DFT results

transition-state theory on rev-vdW-DF2//r2SCAN+rVV10 run on amorphous Si3N4 with 4.3 NH2 and 4.3 NH per nm², reaction [C2H3O2]* + WCl5 → Cl* + [C2H3O2]WCl4 at a full inhibitor layer of acetic acid (bound by AcOH + NH2* → C2H3O2* + NH3; 4.3 per nm²), less one molecule per cell,, 1.16 nm² cell, gas at 10 Pa (remark: not checked against measurements; its edge-sharing tetrahedra may be unusually reactive; one patch of a glass that a learned potential made; the slab has a lower form; with estimated vibrations) finished: log10[k(400 °C)/s⁻¹] for the adsorbed precursor state reacting = -1.4
transition-state theory on optB88-vdW//r2SCAN+rVV10 run on amorphous SiO₂ with 4.1 OH per 100 Å² of surface, reaction [C11H19O2]* + HfCl4 → Cl* + [C11H19O2]HfCl3 at a full inhibitor layer of 2,2,6,6-tetramethyl-3,5-heptanedione (enol) (bound by Hthd + OH* → C11H19O2* + H2O; 1.4 per nm²), 1.45 nm² cell, gas at 10 Pa (remark: not checked against measurements; an unconfirmed saddle; one patch of a glass that a learned potential made; the reference layer relaxed to a lower form; the slab has a lower form; with estimated vibrations) finished: log10[k(250 °C)/s⁻¹] for the adsorbed precursor state reacting = -9.4
transition-state theory on optB88-vdW//r2SCAN+rVV10 run on amorphous Al₂O₃ with 7.2 OH per 100 Å² of surface, reaction O-H* + MoCl5 → O-MoCl4* + HCl at a full inhibitor layer of hexanethiol (bound by HexSH + OH* → C6H13S* + H2O; 4.5 per nm²), less one molecule per cell,, 1.11 nm² cell, gas at 10 Pa (remark: not checked against measurements; one patch of a glass that a learned potential made; the slab has a lower form; with estimated vibrations) finished: log10[k(400 °C)/s⁻¹] for the adsorbed precursor state reacting = -1.1
transition-state theory on optB88-vdW//r2SCAN+rVV10 run on clean Ru(0001) surface, reaction RuO4 → RuO4* (between the inhibitors) at a full inhibitor layer of ethanethiol (bound by EtSH → C2H5S* + ½ H2; 6.3 per nm²), 1.57 nm² cell, gas at 10 Pa (remark: not checked against measurements; each molecule is taken to wait as the bound ion; from a constrained structure, not a true saddle; the adsorbed precursor is ionized, so this holds only at about one per cell; the inhibitors move aside, over an unknown barrier; the top may be a constrained point on the way into the layer; with estimated vibrations) finished: log10[k(250 °C)/s⁻¹] for the adsorbed precursor state reacting = 4.0